A neutral Al atom on Si's site in Si(001)-(2×1):Br (2.36 nm² cell) was studied in r2SCAN+rVV10 (remark: this method missed its lab check), where its segregation energy from the ninth atomic layer to the top atomic layer (negative if favourable) equals -0.76 eV, its segregation energy from the ninth atomic layer to the second atomic layer (negative if favourable) equals -0.02 eV, its segregation energy from the ninth atomic layer to the third atomic layer (between the dimer rows) (negative if favourable) equals -0.22 eV, its segregation energy from the ninth atomic layer to the third atomic layer (under a dimer row) (negative if favourable) equals 0.11 eV, its segregation energy from the ninth atomic layer to the fourth atomic layer (between the dimer rows) (negative if favourable) equals -0.15 eV and its segregation energy from the ninth atomic layer to the fourth atomic layer (under a dimer row) (negative if favourable) equals 0.10 eV. A neutral Bi atom on Ge's site in Ge(001)-(2×1):Cl (1.28 nm² cell) was studied in HSE06-D3(BJ)//r2SCAN+rVV10 (remark: r2SCAN+rVV10 missed its lab check; includes a rearrangement of the surface; other bonds change too; the dopant has lost some of that site's bonds), where its segregation energy from the ninth atomic layer to the top atomic layer (negative if favourable) equals -0.59 eV.